Ge2Sn7C (R3m) by DFT (r2SCAN) (remark: without LO-TO splitting) => highest Γ-point phonon frequency 529 cm^-1
Na2YScSe2S2 (P2/m, no. 10) by DFT (PBEsol) => ε_s 16.2
TiCo3B (Pm-3m) by DFT (r2SCAN) (remark: doubtful: the average over energy may be far from the value at the Fermi level itself, and can even change the other way) => electronic DOS in a window of about ±0.2 eV centered on the Fermi energy 0.316 states/eV per atom
Ga4NPAs2 (P-42m) by hybrid DFT (HSE06) => min. optical phonon freq. at Γ (imag. as negative) 96.68 cm^-1
tetragonal Ag2CdI4 (I-42m, no. 121), +2.4% equibiaxial strain in (100) by r2SCAN+D4 => average volume per atom 37.8 Å^3/atom
Sr3SSe2 (P-3m1, no. 164), uniaxial strain ε = +0.5% along [1-100] by HISS => theoretical band gap E_g 3.50 eV
Al3BAs3Sb (P3m1, no. 156) by OFR2 => formation energy from the elements -0.12 eV/atom
NiAg2In4 (R-3m, no. 166) by DFT (PBEsol) => min. optical phonon freq. at Γ (imag. as negative) 65.36 cm^-1
Mo3S3Se2Te (P3m1, no. 156), +1.6% strain along [1-100], no Poisson relaxation by BEEF-vdW => energy difference ΔE with respect to the unstrained lattice 2.494 meV/atom, stress along the uniaxial loading direction (positive for tension) 2.436 GPa
VB2 (R-3m, no. 166) by vdW-DF3-opt1 => theoretical band gap E_g 0.00 eV; vs experiment: VB2 (P6/mmm): band gap 0 eV (a metal, no gap)
ZnTiF6 (R-3, no. 148) by DFT (PBEsol) => theoretical band gap E_g 4.37 eV
half-Heusler NaCdAs by hybrid DFT (HSE06) => theoretical lowest direct band-gap energy E_dir 0.260 eV
HfNi6Sn (P4/mmm) by DFT (LDA) => electronic DOS in a window of about ±0.2 eV centered on the Fermi energy 0.289 states/eV per atom
MgScZnPt (P4mm, no. 99) by PET-MAD-S 1.6 (machine-learned potential) => formation energy from the elements -0.73 eV/atom
Ge3Si5 (R3m, no. 160), +1.6% strain along [0001], no Poisson relaxation by Tersoff (force field) (remark: without LO-TO splitting) => highest Γ-point phonon frequency 504 cm^-1
LaAlSi (I41md, no. 109) by MACE-MPA-0 (machine-learned potential) => formation energy from the elements -0.68 eV/atom
Ga3PAs2 (Imm2, no. 44) by DFT (r2SCAN) => min. optical phonon freq. at Γ (imag. as negative) 83.66 cm^-1, ⟨ε_∞⟩ 10.73, average κ_L at 300 K 37.89 W/mK, average lattice thermal conductivity of the isotopically pure crystal at 300 K 38.80 W/mK, long-wavelength index of refraction (isotropic average) 3.276
BaAgZn6 (P4/mmm) by DFT (PBEsol) (remark: doubtful) => electronic DOS in a window of about ±0.2 eV centered on the Fermi energy 0.478 states/eV per atom
BaFCl (P4/nmm) by hybrid DFT (HSE06) => theoretical band gap E_g 6.84 eV
Zr5Al (Cmmm, no. 65) by hybrid DFT (HSE06) => average volume per atom 21.8 Å^3/atom
ZrAuGa (F-43m, no. 216) by DFT (PBEsol) (remark: doubtful) => ε_s 25.1
Sc2FeAuC (P4/mmm, no. 123), P = 4 GPa by DFT (PBEsol) => electronic DOS in a window of about ±0.2 eV centered on the Fermi energy 0.635 states/eV per atom
L12 NbRu3 (Pm-3m, no. 221) by r2SCAN+rVV10 => electronic DOS in a window of about ±0.2 eV centered on the Fermi energy 1.040 states/eV per atom, mean magnitude of the group velocity on the Fermi surface 5.099 10⁵ m/s
MnNi4Ga3 (R-3m, no. 166) by PBEsol+DMFT => theoretical band gap E_g 0.00 eV